Crystal & Case & Functional & Remark & Energy change of the surface reaction, each species adsorbed on its own [eV] \\
\hline
the reaction Mo(PF)* → Mo* + PF* on Mo(110) & - & RPBE//rev-vdW-DF2 & this method puts whole depositions too far uphill & -0.03 \\
reaction Ru(Cp)* → Ru(cyclo[CCHCHCHCH])* + H* on Ru(0001) precovered with 3.9 CN per nm² & 1.02 nm² cell & RPBE//rev-vdW-DF2 & this method puts whole depositions too far uphill & 0.64 \\